Relaxed structures from a DFT study of O on C's site at the Si core of the 90° Shockley partial in SiC (F-43m)

They can include metastable forms and reference structures, such as a clean host or a free molecule. Learned potentials proposed many of the starting structures, and made any amorphous part.

The defect in the dipole's cell (C287OSi288), relaxed in r2SCAN:
576
Lattice="15.0888 -15.1411 0.0158 16.9147 15.1411 -0.0209 0 0 12.3218" pbc="T T T"
Si 17.464 -12.285 0.011
C 8.436 -7.897 0.013
C 20.924 -5.384 0.006
Si 22.697 -4.789 0.023
Si 6.588 -4.713 0.007
C 22.749 -2.903 0.025
C 27.843 -2.915 0.007
C 17.529 -2.842 0
Si 2.873 -2.197 0.009
Si 13.994 -2.198 0.013
C 2.621 -0.309 0.031
C 14.25 -0.289 0.038
Si 0.814 0.323 0.003
Si 16.091 0.338 0.002
Si 6.076 0.358 0.023
C 16.287 2.226 0.003
C 27.27 2.156 0.004
C 11.1 2.271 0.015
Si 18.089 2.849 -0.004
Si 29.046 2.828 -0.008
Si 12.829 2.908 0
C 18.157 4.739 0.002
C 23.547 4.675 0.028
C 12.871 4.772 0.008
Si 25.35 5.322 0.002
Si 14.634 5.389 0.004
Si 19.952 5.355 0.005
C 9.342 7.238 -0.001
C 14.637 7.264 0.007
C 19.963 7.252 0.002
Si 11.104 7.854 0.021
Si 16.401 7.895 0.001
Si 21.751 7.88 0.006
C 11.079 9.716 0.048
C 16.361 9.78 -0.004
C 21.72 9.782 -0.007
Si 12.825 10.358 0.006
Si 18.126 10.412 -0.008
C 18.029 12.3 -0.016
Si 14.469 12.91 -0.018
Si 23.545 2.752 0.065
Si 24.52 -2.324 0.171
Si 10.928 0.353 0.205
C 25.055 -0.501 0.605
Si 8.858 0.494 1.198
C 26.59 -0.493 1.316
C 9.268 -2.869 1.449
Si 11.078 -2.228 1.379
C 13.055 -12.935 1.545
Si 14.817 -12.294 1.549
C 14.739 -10.405 1.546
C 20.036 -10.372 1.533
Si 11.13 -9.808 1.549
Si 16.507 -9.77 1.546
C 11.126 -7.894 1.543
C 16.489 -7.883 1.542
C 21.777 -7.886 1.539
Si 12.923 -7.253 1.543
Si 18.259 -7.251 1.543
C 7.509 -5.353 1.542
C 12.956 -5.353 1.539
C 18.287 -5.368 1.542
Si 20.063 -4.755 1.546
Si 9.312 -4.733 1.509
Si 14.759 -4.726 1.54
C 20.144 -2.87 1.54
C 14.865 -2.83 1.541
Si 16.684 -2.202 1.538
C 22.169 -0.384 1.49
C 16.934 -0.313 1.528
Si 18.762 0.313 1.499
Si 30.175 0.313 1.51
C 3.268 2.228 1.534
C 18.964 2.201 1.53
C 8.461 2.307 1.475
Si 20.797 2.802 1.534
Si 4.993 2.897 1.52
Si 10.217 2.936 1.52
Si 15.468 2.904 1.545
C 20.844 4.704 1.543
C 26.243 4.66 1.537
C 10.229 4.789 1.538
C 15.515 4.773 1.546
Si 6.702 5.397 1.51
Si 11.993 5.389 1.546
Si 17.289 5.387 1.543
C 22.653 7.232 1.548
C 17.295 7.272 1.542
Si 13.748 7.881 1.549
Si 19.073 7.896 1.54
C 13.712 9.755 1.55
C 19.038 9.79 1.535
Si 15.461 10.4 1.537
Si 20.816 10.428 1.533
C 15.37 12.284 1.524
Si 17.109 12.932 1.523
C 16.89 14.823 1.518
Si 7.525 -7.261 1.555
Si 23.547 -7.296 1.551
C 23.54 -5.447 1.56
Si 25.289 -4.837 1.626
C 3.82 -2.816 1.553
Si 21.92 -2.274 1.554
Si 26.963 -2.328 1.555
Si 5.604 -2.154 1.562
C 5.346 -0.264 1.611
Si 3.487 0.342 1.562
Si 13.629 0.486 1.592
C 13.704 2.314 1.552
Si 26.27 2.724 1.551
Si 22.649 5.317 1.567
C 11.99 7.25 1.559
C 25.26 -2.994 1.716
O 11.958 0.188 1.728
C 24.384 2.104 1.657
Si 23.918 0.23 1.869
C 9.172 -0.307 2.884
Si 12.053 -4.669 3.048
C 12.1 -2.741 3.013
Si 8.571 -2.153 3.017
C 29.279 -0.334 3.011
Si 21.34 0.267 3.02
Si 27.402 0.265 2.964
Si 7.591 2.942 3.016
C 7.587 4.797 3.046
C 15.72 -12.925 3.088
Si 17.47 -12.286 3.092
C 12.051 -10.423 3.086
C 17.398 -10.402 3.085
Si 13.834 -9.78 3.085
Si 19.153 -9.762 3.081
C 8.437 -7.895 3.093
C 13.82 -7.884 3.081
C 19.132 -7.889 3.082
Si 15.603 -7.252 3.081
Si 20.895 -7.277 3.081
Si 10.233 -7.24 3.081
C 15.637 -5.36 3.078
C 20.901 -5.419 3.085
C 10.242 -5.318 3.065
Si 22.667 -4.848 3.093
Si 6.64 -4.659 3.088
Si 17.424 -4.734 3.08
C 22.672 -3.021 3.09
C 27.846 -2.9 3.103
C 17.526 -2.844 3.077
C 6.629 -2.685 3.09
Si 2.866 -2.198 3.087
Si 13.981 -2.173 3.056
Si 19.319 -2.224 3.077
C 2.63 -0.307 3.086
C 14.295 -0.283 3.108
C 19.544 -0.335 3.057
Si 0.827 0.324 3.07
Si 16.12 0.338 3.088
Si 10.886 0.428 3.138
C 16.3 2.227 3.082
C 21.66 2.154 3.097
C 27.245 2.162 3.064
C 5.838 2.339 3.072
C 11.029 2.282 3.081
Si 18.099 2.849 3.077
Si 29.035 2.819 3.059
Si 12.809 2.898 3.091
C 18.165 4.742 3.08
C 23.545 4.675 3.128
C 12.855 4.764 3.091
Si 25.351 5.321 3.085
Si 9.348 5.397 3.074
Si 14.629 5.384 3.087
Si 19.96 5.359 3.083
C 9.34 7.251 3.084
C 14.632 7.259 3.088
C 19.974 7.264 3.08
Si 11.107 7.851 3.104
Si 16.399 7.892 3.082
Si 21.767 7.897 3.083
C 11.089 9.703 3.131
C 16.359 9.777 3.078
C 21.752 9.821 3.074
Si 12.825 10.362 3.095
Si 18.123 10.41 3.073
C 18.025 12.299 3.064
Si 14.464 12.919 3.056
Si 6.036 0.486 3.207
Si 23.534 2.754 3.186
Si 24.353 -2.349 3.268
C 23.842 -0.515 3.733
Si 8.145 0.49 4.246
C 22.302 -0.504 4.406
C 26.733 -0.38 4.548
C 13.042 -12.938 4.621
Si 14.812 -12.299 4.626
C 14.736 -10.408 4.625
C 20.035 -10.368 4.63
Si 11.15 -9.782 4.627
Si 16.505 -9.772 4.625
C 11.137 -7.876 4.619
C 16.486 -7.885 4.622
C 21.779 -7.883 4.623
Si 18.257 -7.255 4.621
Si 23.547 -7.285 4.64
Si 7.542 -7.239 4.633
Si 12.926 -7.236 4.612
C 18.282 -5.375 4.622
C 23.543 -5.43 4.646
C 7.543 -5.308 4.629
C 12.952 -5.329 4.596
Si 20.056 -4.768 4.623
Si 9.358 -4.673 4.617
Si 14.758 -4.717 4.61
C 20.129 -2.894 4.621
C 3.804 -2.833 4.623
C 14.855 -2.823 4.601
C 9.393 -2.742 4.614
Si 21.902 -2.331 4.613
Si 26.957 -2.271 4.633
Si 5.571 -2.153 4.627
Si 16.681 -2.199 4.612
Si 11.28 -2.141 4.615
C 16.936 -0.312 4.622
Si 3.429 0.335 4.644
Si 18.743 0.318 4.604
Si 30.155 0.311 4.57
C 3.262 2.228 4.621
C 13.648 2.24 4.627
C 18.954 2.207 4.62
C 8.452 2.31 4.551
Si 20.78 2.819 4.623
Si 26.341 2.805 4.637
Si 4.988 2.904 4.621
Si 10.198 2.924 4.616
Si 15.435 2.861 4.622
C 15.499 4.746 4.624
C 20.841 4.719 4.628
C 26.28 4.708 4.621
C 10.219 4.781 4.618
Si 22.649 5.338 4.649
Si 6.704 5.397 4.596
Si 11.987 5.386 4.634
Si 17.28 5.372 4.621
C 11.987 7.247 4.643
C 17.29 7.261 4.621
C 22.662 7.255 4.629
Si 13.748 7.877 4.63
Si 19.07 7.888 4.62
C 13.715 9.749 4.63
C 19.034 9.782 4.614
Si 15.461 10.402 4.617
Si 20.811 10.419 4.613
C 15.369 12.29 4.602
Si 17.11 12.934 4.601
C 16.892 14.826 4.583
Si 25.298 -4.825 4.686
C 25.275 -2.974 4.741
C 5.18 -0.285 4.677
C 11.598 -0.251 4.684
Si 13.452 0.362 4.657
C 24.559 2.139 4.742
Si 24.987 0.258 4.954
C 7.839 -0.289 5.961
Si 21.511 0.258 6.05
C 10.266 -5.33 6.145
Si 12.081 -4.707 6.146
C 12.182 -2.811 6.134
Si 8.318 -2.146 6.092
C 19.63 -0.338 6.104
C 29.362 -0.338 6.126
Si 27.567 0.264 6.082
C 21.692 2.156 6.139
C 5.882 2.252 6.147
Si 7.597 2.926 6.106
C 7.585 4.784 6.131
C 18.03 12.3 6.145
Si 14.469 12.91 6.143
C 15.714 -12.926 6.169
Si 17.464 -12.285 6.172
C 12.056 -10.415 6.168
C 17.398 -10.397 6.167
Si 13.836 -9.773 6.164
Si 19.151 -9.745 6.163
C 8.441 -7.885 6.175
C 13.818 -7.875 6.156
C 19.137 -7.871 6.163
Si 20.906 -7.257 6.163
Si 10.239 -7.242 6.16
Si 15.603 -7.247 6.16
C 15.633 -5.354 6.155
C 20.924 -5.383 6.168
Si 22.697 -4.789 6.185
Si 6.598 -4.699 6.169
Si 17.423 -4.731 6.159
C 22.749 -2.903 6.186
C 27.843 -2.914 6.169
C 6.523 -2.808 6.164
C 17.524 -2.84 6.156
Si 2.875 -2.196 6.171
Si 14.02 -2.19 6.152
Si 19.327 -2.221 6.151
C 2.624 -0.308 6.191
C 14.297 -0.305 6.167
Si 0.816 0.323 6.163
Si 16.095 0.331 6.156
Si 6.062 0.357 6.177
C 16.283 2.218 6.162
C 27.27 2.157 6.166
C 11.08 2.355 6.162
Si 18.085 2.847 6.158
Si 23.546 2.755 6.227
Si 29.047 2.83 6.153
Si 12.832 2.911 6.169
C 18.156 4.737 6.163
C 23.55 4.68 6.189
C 12.871 4.774 6.171
Si 25.352 5.329 6.164
Si 9.347 5.391 6.157
Si 14.633 5.386 6.167
Si 19.953 5.356 6.167
C 9.34 7.244 6.163
C 14.637 7.262 6.169
C 19.966 7.254 6.163
Si 11.103 7.857 6.185
Si 16.401 7.893 6.162
Si 21.755 7.886 6.166
C 11.079 9.719 6.211
C 16.362 9.779 6.157
C 21.728 9.788 6.155
Si 12.825 10.359 6.168
Si 18.126 10.411 6.154
Si 24.519 -2.324 6.332
Si 10.924 0.511 6.303
C 25.054 -0.5 6.767
Si 8.825 0.5 7.332
C 26.589 -0.493 7.477
C 9.407 -2.735 7.606
C 8.458 2.313 7.632
C 13.056 -12.935 7.706
Si 14.818 -12.294 7.708
C 14.74 -10.404 7.704
C 20.035 -10.37 7.693
Si 11.132 -9.805 7.71
Si 16.507 -9.768 7.706
C 11.128 -7.888 7.703
C 16.488 -7.88 7.701
C 21.777 -7.886 7.701
Si 12.926 -7.25 7.7
Si 23.546 -7.296 7.717
Si 7.544 -7.234 7.717
Si 18.259 -7.25 7.703
C 18.284 -5.366 7.702
C 23.54 -5.448 7.723
C 7.547 -5.301 7.705
C 12.958 -5.348 7.694
Si 20.061 -4.754 7.706
Si 9.364 -4.665 7.665
Si 14.762 -4.724 7.699
C 20.14 -2.869 7.701
C 3.824 -2.814 7.715
C 14.867 -2.829 7.701
Si 21.918 -2.274 7.715
Si 26.962 -2.328 7.716
Si 11.332 -2.151 7.672
Si 16.685 -2.2 7.698
Si 5.611 -2.149 7.727
C 22.167 -0.384 7.652
C 16.934 -0.313 7.69
Si 3.489 0.343 7.725
Si 13.503 0.335 7.724
Si 18.759 0.313 7.662
Si 30.177 0.313 7.671
C 3.267 2.228 7.694
C 13.653 2.226 7.707
C 18.963 2.201 7.691
Si 26.271 2.726 7.712
Si 20.797 2.804 7.696
Si 4.991 2.9 7.681
Si 10.208 2.946 7.699
Si 15.43 2.857 7.705
C 15.498 4.743 7.706
C 20.848 4.709 7.704
C 26.245 4.664 7.698
C 10.224 4.794 7.707
Si 22.655 5.327 7.728
Si 6.702 5.397 7.673
Si 11.992 5.386 7.712
Si 17.277 5.372 7.704
C 11.989 7.247 7.721
C 17.29 7.263 7.703
C 22.666 7.25 7.709
Si 13.747 7.878 7.71
Si 19.071 7.892 7.701
C 13.712 9.753 7.711
C 19.039 9.788 7.696
Si 15.461 10.399 7.698
Si 20.819 10.43 7.695
C 15.369 12.283 7.684
Si 17.109 12.932 7.683
C 16.892 14.823 7.678
Si 25.289 -4.837 7.789
C 5.347 -0.26 7.774
C 11.762 -0.298 7.75
C 24.385 2.105 7.818
C 25.26 -2.994 7.877
Si 23.917 0.231 8.031
C 9.109 -0.284 9.06
Si 27.402 0.264 9.124
C 15.72 -12.925 9.248
C 12.052 -10.425 9.246
C 17.397 -10.401 9.246
Si 13.835 -9.782 9.243
Si 19.152 -9.762 9.243
C 13.821 -7.888 9.238
C 19.13 -7.889 9.243
Si 15.603 -7.252 9.242
Si 20.894 -7.277 9.243
Si 10.234 -7.235 9.241
C 15.635 -5.359 9.242
C 20.899 -5.419 9.246
C 10.252 -5.309 9.226
Si 12.073 -4.708 9.237
Si 17.422 -4.733 9.243
C 12.156 -2.808 9.238
C 17.522 -2.843 9.243
Si 2.866 -2.199 9.247
Si 14.011 -2.187 9.248
Si 19.316 -2.224 9.24
Si 8.603 -2.112 9.184
C 2.632 -0.307 9.25
C 19.539 -0.335 9.221
C 29.279 -0.335 9.171
Si 0.828 0.324 9.231
Si 16.101 0.329 9.249
Si 21.337 0.268 9.182
C 11.026 2.233 9.231
C 16.289 2.217 9.242
C 27.246 2.162 9.224
C 5.833 2.345 9.233
Si 18.09 2.844 9.236
Si 29.035 2.818 9.219
Si 7.589 2.941 9.184
Si 12.796 2.86 9.243
C 12.85 4.74 9.249
C 18.161 4.738 9.241
C 7.586 4.796 9.208
Si 25.353 5.324 9.246
Si 9.349 5.39 9.246
Si 14.621 5.369 9.246
Si 19.958 5.359 9.244
C 9.34 7.246 9.25
C 14.629 7.249 9.248
C 19.976 7.264 9.241
Si 16.396 7.886 9.243
Si 21.77 7.903 9.245
C 16.358 9.773 9.238
C 21.759 9.827 9.235
Si 18.122 10.408 9.234
C 18.024 12.297 9.224
Si 14.464 12.918 9.216
Si 17.47 -12.286 9.253
C 8.44 -7.889 9.254
Si 22.666 -4.848 9.255
Si 6.65 -4.643 9.252
C 22.671 -3.021 9.251
C 27.846 -2.901 9.263
C 6.645 -2.675 9.25
C 14.297 -0.303 9.279
Si 10.88 0.345 9.267
C 21.659 2.155 9.258
Si 23.534 2.755 9.347
C 23.546 4.679 9.289
Si 11.107 7.848 9.267
C 11.088 9.701 9.292
Si 12.824 10.361 9.256
Si 24.352 -2.349 9.429
Si 6.029 0.493 9.38
C 23.841 -0.515 9.894
Si 8.127 0.502 10.422
C 22.301 -0.504 10.567
C 26.733 -0.381 10.708
Si 30.155 0.31 10.73
C 8.45 2.312 10.719
C 16.892 14.825 10.744
C 13.041 -12.939 10.782
Si 14.812 -12.3 10.787
C 14.735 -10.409 10.786
C 20.034 -10.367 10.793
Si 11.149 -9.786 10.787
Si 16.504 -9.773 10.786
C 11.137 -7.883 10.778
C 16.485 -7.885 10.784
C 21.778 -7.884 10.784
Si 12.93 -7.254 10.777
Si 18.256 -7.255 10.783
Si 23.547 -7.287 10.802
Si 7.541 -7.24 10.796
C 12.96 -5.363 10.77
C 18.281 -5.375 10.784
C 23.542 -5.431 10.807
C 7.543 -5.31 10.791
Si 20.055 -4.769 10.784
Si 25.298 -4.826 10.846
Si 9.359 -4.677 10.782
Si 14.759 -4.724 10.784
C 20.129 -2.894 10.782
C 3.801 -2.834 10.78
C 14.863 -2.827 10.79
C 9.397 -2.748 10.782
Si 21.901 -2.331 10.773
Si 26.957 -2.272 10.793
Si 5.569 -2.154 10.785
Si 11.294 -2.163 10.803
Si 16.682 -2.201 10.785
C 16.924 -0.313 10.791
Si 3.431 0.334 10.81
Si 18.736 0.318 10.769
Si 13.435 0.355 10.808
C 3.261 2.228 10.784
C 13.647 2.231 10.786
C 18.951 2.207 10.779
Si 20.778 2.818 10.783
Si 26.34 2.804 10.797
Si 4.987 2.905 10.784
Si 10.216 2.872 10.786
Si 15.43 2.857 10.781
C 10.225 4.749 10.783
C 15.497 4.742 10.785
C 20.84 4.719 10.788
C 26.279 4.705 10.78
Si 22.647 5.337 10.809
Si 6.703 5.395 10.759
Si 11.986 5.372 10.792
Si 17.278 5.37 10.782
C 11.987 7.238 10.801
C 17.289 7.259 10.782
C 22.661 7.254 10.79
Si 13.747 7.872 10.789
Si 19.068 7.887 10.781
C 13.714 9.745 10.789
C 19.033 9.78 10.773
Si 15.46 10.399 10.777
Si 20.81 10.419 10.772
C 15.368 12.289 10.762
Si 17.109 12.933 10.761
C 25.275 -2.975 10.901
C 5.181 -0.287 10.85
C 11.601 -0.281 10.873
C 24.558 2.138 10.902
Si 24.987 0.257 11.114
C 7.874 -0.294 12.146
Si 21.511 0.257 12.21
Si 27.567 0.263 12.242
C 15.713 -12.926 12.33
C 12.055 -10.418 12.329
C 17.397 -10.397 12.328
Si 13.836 -9.778 12.328
Si 19.151 -9.746 12.325
C 13.819 -7.883 12.323
C 19.136 -7.871 12.324
Si 10.235 -7.255 12.319
Si 15.603 -7.252 12.324
Si 20.906 -7.258 12.324
C 10.257 -5.35 12.309
C 15.636 -5.359 12.323
Si 12.08 -4.73 12.316
Si 17.424 -4.733 12.323
C 12.181 -2.858 12.298
C 6.505 -2.816 12.317
Si 8.297 -2.169 12.254
Si 19.33 -2.222 12.314
C 19.63 -0.339 12.265
C 29.362 -0.338 12.286
C 21.69 2.154 12.299
C 5.885 2.251 12.309
Si 7.6 2.925 12.271
C 7.585 4.783 12.294
Si 9.35 5.382 12.313
